First-principles data

Within CCSD(T)//ωB97X-D3(BJ), the gas-phase oxidative addition IrH(CO)3 + CH4 → IrH2(CH3)(CO)3 (remark: the same calculation in ωB97M-V missed its lab check on activation energies; its basis overbinds saddles with such heavy atoms, so the barrier is probably too low) is found to have a singlet TS enthalpy relative to isolated reactants (T = 298 K) of 89.9 kJ mol⁻¹. Si replacing B complexed with a N vacancy in h-boron nitride (expt. lattice, Q = +2) was studied in r²SCAN (remark: the vacancy's electrons may be shared out unevenly), where its average Bader charge of 2 N atoms 3.0 Å from the defect center equals -2.21 e, its average Bader charge of 2 B atoms 3.3 Å from the defect center equals 2.23 e and its Bader charge of one B atom 3.4 Å from the defect center equals 2.21 e.